Computed values

r2SCAN gives a Te substitutional on Hg in zinc-blende HgSe (1-in-27 replacement) an a-axis lattice constant of 6.201 Å, a ⟨d⟩ from the doped site to its 4 NNs of 2.921 Å and a change in cell volume per atom of 0.772 %.
r2SCAN gives a Li substitutional on Ge in Ti<sub>5</sub>Ge<sub>3</sub> (space group P6<sub>3</sub>/mcm, hexagonal) (8.33% Li-doped) an a-axis lattice constant of 7.542 Å, a unit cell dimension c of 5.206 Å, a ⟨d⟩ from the doped site to its 11 NNs of 2.756 Å and a change in cell volume per atom of 0.051 %.
r2SCAN gives a Br substitutional on Cl in CsClF<sub>6</sub> (space group R-3m, rhombohedral) (1-in-4 replacement) an a-axis lattice constant of 5.695 Å, a unit cell dimension c of 15.18 Å, a ⟨d⟩ from the doped site to its 6 NNs of 1.882 Å and a change in cell volume per atom of 1.203 %.
r2SCAN predicts that Ga substituting for Al in ScAgZnAl (space group F-43m) (1 in 8) has an a-axis lattice constant of 6.467 Å, a ⟨d⟩ from the doped site to its 8 NNs of 2.820 Å and a change in cell volume per atom of -0.044 %.
r2SCAN gives a Br substitutional on Te (site 3 of 4) in Zn<sub>5</sub>Mg<sub>3</sub>Se<sub>4</sub>Te<sub>4</sub> (space group Pm, monoclinic) (1-in-8 replacement) an a-axis lattice constant of 10.14 Å, a length of lattice vector b of 4.286 Å, a unit cell dimension c of 10.13 Å, a ⟨d⟩ from the doped site to its 4 NNs of 2.925 Å and a change in cell volume per atom of 1.211 %.
r2SCAN gives an As substitutional on Nb (8-fold site) in γ-Nb<sub>5</sub>Si<sub>3</sub> (1-in-20 replacement) an a-axis lattice constant of 7.581 Å, a unit cell dimension c of 5.204 Å, a ⟨d⟩ from the doped site to its 8 NNs of 2.673 Å and a change in cell volume per atom of -0.265 %.
r2SCAN+rVV10 predicts that InAlS2 (space group Pnma) has an a-axis lattice constant of 7.885 Å, a length of lattice vector b of 3.705 Å and a unit cell dimension c of 13.01 Å.
r2SCAN predicts that a Pb substitutional on Ca in CaF<sub>2</sub> (space group Pnma, orthorhombic) (1-in-8 replacement) has an a-axis lattice constant of 5.997 Å, a length of lattice vector b of 3.614 Å, a unit cell dimension c of 7.079 Å, a ⟨d⟩ from the doped site to its 7 NNs of 2.489 Å and a change in cell volume per atom of 3.625 %.
r2SCAN predicts that a Sb substitutional on Ti in ramsdellite-type TiO<sub>2</sub> (25% Sb-doped) has an a-axis lattice constant of 9.721 Å, a length of lattice vector b of 3.033 Å, a unit cell dimension c of 4.868 Å, a ⟨d⟩ from the doped site to its 6 NNs of 2.014 Å and a change in cell volume per atom of 5.511 %.
r2SCAN gives Ge substituting for Al (site 2 of 2) in defect chalcopyrite CdAl2S4 (space group I-4) (1 in 10) an a-axis lattice constant of 5.614 Å, a unit cell dimension c of 10.20 Å, a ⟨d⟩ from the doped site to its 4 NNs of 2.405 Å and a change in cell volume per atom of 1.103 %.
r2SCAN gives Ni<sub>5</sub>Mg (space group Cmmm, orthorhombic) an a-axis lattice constant of 3.565 Å, a length of lattice vector b of 10.74 Å, a unit cell dimension c of 3.549 Å, a ρ of 7.764 g/cm^3, an average nearest-neighbour interatomic distance of 2.458 Å and a smallest interatomic separation of 2.430 Å.
r2SCAN predicts that an In substitutional on Cd (site 1 of 3) in Zn<sub>2</sub>Cd<sub>3</sub>S<sub>4</sub>Te (space group C2, monoclinic) (1-in-9 replacement) has an a-axis lattice constant of 5.831 Å, a length of lattice vector b of 29.34 Å, a unit cell dimension c of 4.083 Å and a change in cell volume per atom of 1.074 %.
r2SCAN predicts that a Sb substitutional on Ge in ZnPdYGe<sub>2</sub> (space group I-4m2, tetragonal) (1-in-10 replacement) has an a-axis lattice constant of 4.136 Å, a unit cell dimension c of 10.77 Å, a ⟨d⟩ from the doped site to its 5 NNs of 2.686 Å and a change in cell volume per atom of 2.495 %.
r2SCAN gives Sr4Mg3Zn2 (space group C2/m) an a-axis lattice constant of 17.59 Å, a length of lattice vector b of 4.455 Å, a unit cell dimension c of 8.049 Å, a ρ of 3.067 g/cm^3, an average nearest-neighbour interatomic distance of 3.104 Å and an angle between the a and c axes of the conventional cell of 107.9 deg.
r2SCAN+D3(BJ) predicts that a Cl substitutional on Se (3-fold site) in orthorhombic Sb<sub>2</sub>Se<sub>3</sub> (1-in-24 replacement) has an a-axis lattice constant of 11.92 Å, a length of lattice vector b of 4.038 Å, a unit cell dimension c of 11.53 Å, a ⟨d⟩ from the doped site to its 3 NNs of 2.907 Å and a change in cell volume per atom of 0.509 %.
HSE06 predicts that a Re substitutional on Ag in chalcopyrite AlAgTe<sub>2</sub> (1-in-8 replacement) has an a-axis lattice constant of 6.381 Å, a unit cell dimension c of 11.99 Å, a ⟨d⟩ from the doped site to its 4 NNs of 2.646 Å and a change in cell volume per atom of -1.001 %.